compound, space group, functional, result
hexagonal AlHf₄N₃, P6₃/mmc, r²SCAN, coherence length without defects in r2SCAN 754 nm; London penetration depth without defects in r2SCAN 79 nm; product of λ and the phonons' mean square energy in r2SCAN 638 meV²; logarithmic mean energy of the phonons that couple in r2SCAN 26.4 meV
monoclinic Sc₈Ni₂Rh, C2/m, r²SCAN, coherence length without defects in r2SCAN 728 nm; London penetration depth without defects in r2SCAN 125 nm; product of λ and the phonons' mean square energy 126 meV²; logarithmic mean energy of the phonons that couple in r2SCAN 14.3 meV
Hf3Si2, P4/mbm, r²SCAN, coherence length without defects in r2SCAN 1065 nm; London penetration depth without defects in r2SCAN 66 nm; product of λ and the phonons' mean square energy in r2SCAN 233 meV²; logarithmic mean energy of the phonons that couple 17.7 meV
orthorhombic Hf₃CSb, Cmcm, r²SCAN, coherence length without defects in r2SCAN 1687 nm; London penetration depth without defects in r2SCAN 68 nm; product of λ and the phonons' mean square energy in r2SCAN 291 meV²; logarithmic mean energy of the phonons that couple in r2SCAN 16.2 meV
orthorhombic Ho₃Pd₃Ga₈, Immm, r²SCAN, coherence length without defects in r2SCAN 4566 nm; London penetration depth without defects in r2SCAN 72 nm; product of λ and the phonons' mean square energy in r2SCAN 87 meV²; logarithmic mean energy of the phonons that couple in r2SCAN 13.4 meV
orthorhombic Er₃Ni₆Sn₅, Immm, r²SCAN, coherence length without defects in r2SCAN 590 nm; London penetration depth without defects in r2SCAN 69 nm; product of λ and the phonons' mean square energy in r2SCAN 95 meV²; logarithmic mean energy of the phonons that couple 11.3 meV
orthorhombic DyPt₂Si, Pnma, r²SCAN, coherence length without defects in r2SCAN 484 nm; London penetration depth without defects in r2SCAN 86 nm; product of λ and the phonons' mean square energy in r2SCAN 157 meV²; logarithmic mean energy of the phonons that couple in r2SCAN 10.8 meV
orthorhombic La₃HgO₂, Immm, r²SCAN, coherence length without defects in r2SCAN 409 nm; London penetration depth without defects in r2SCAN 72 nm; product of λ and the phonons' mean square energy in r2SCAN 153 meV²; logarithmic mean energy of the phonons that couple in r2SCAN 9.9 meV
hafnium tin carbide MAX phase, -, r²SCAN, coherence length without defects in r2SCAN 1623 nm; London penetration depth without defects in r2SCAN 44 nm; product of λ and the phonons' mean square energy in r2SCAN 345 meV²; logarithmic mean energy of the phonons that couple in r2SCAN 17.8 meV
tetragonal La₂Ni₄ZnSi₃, P4̄m2, r²SCAN, coherence length without defects in r2SCAN 737 nm; London penetration depth without defects in r2SCAN 61 nm; product of λ and the phonons' mean square energy in r2SCAN 170 meV²; logarithmic mean energy of the phonons that couple in r2SCAN 14.4 meV
orthorhombic Ho₂Pt, Pnma, r²SCAN, coherence length without defects in r2SCAN 465 nm; London penetration depth without defects in r2SCAN 90 nm; product of λ and the phonons' mean square energy in r2SCAN 49 meV²; logarithmic mean energy of the phonons that couple in r2SCAN 8.2 meV; depairing current density without defects 2.65 MA/cm²
Sc2SbO, Pmmn, r²SCAN, coherence length without defects in r2SCAN 2149 nm; London penetration depth without defects 69 nm; product of λ and the phonons' mean square energy in r2SCAN 273 meV²; logarithmic mean energy of the phonons that couple in r2SCAN 18.5 meV
tetragonal Nd₄SbTe₃, I4/mmm, r²SCAN, coherence length without defects in r2SCAN 3387 nm; London penetration depth without defects in r2SCAN 53 nm; product of λ and the phonons' mean square energy in r2SCAN 48 meV²; logarithmic mean energy of the phonons that couple in r2SCAN 9.3 meV; thermodynamic critical field at 0 K 1 mT
hexagonal LuPtAl, P6̄2m, r²SCAN, coherence length without defects in r2SCAN 1950 nm; London penetration depth without defects 60 nm; product of λ and the phonons' mean square energy in r2SCAN 104 meV²; logarithmic mean energy of the phonons that couple in r2SCAN 11.2 meV
orthorhombic DyIrGe, Pnma, r²SCAN, coherence length without defects in r2SCAN 3042 nm; London penetration depth without defects in r2SCAN 83 nm; product of λ and the phonons' mean square energy in r2SCAN 78 meV²; logarithmic mean energy of the phonons that couple in r2SCAN 11.7 meV
HfZr4N, C2/c, r²SCAN, coherence length without defects in r2SCAN 1458 nm; London penetration depth without defects in r2SCAN 105 nm; product of λ and the phonons' mean square energy in r2SCAN 160 meV²; logarithmic mean energy of the phonons that couple 15.7 meV